formula, space group, method, DOS within ~0.4 eV of EF [states/eV per atom], spin polarization around the Fermi energy [%], maximum atom-resolved spin moment [μ_B]
intermetallic Ti2PdZn, "F-43m, #216", HSE12s, 0.639, 10.19, 1.462